{"formula": "Ga₂S₂Se", "sg": "P-3m1", "xc": "DFT (LDA)", "average DOS within approximately ±0.2 eV of the Fermi level [states/eV per atom]": 0.462}
{"formula": "TiMo", "sg": "Cmmm", "xc": "DFT (PBE)", "average DOS within approximately ±0.2 eV of the Fermi level [states/eV per atom]": 1.236, "⟨vF⟩ [10⁵ m/s]": 4.316}